DFT results

- orthorhombic PdSi: LAK (remark: not checked against measurements) A_FS (sum of spin-up and spin-down) 22.4 Å⁻², v_F (Fermi-surface average) 8.49 ×10⁵ m/s, electronic density of states at the Fermi energy, N(E_F) 0.250 states/(eV atom)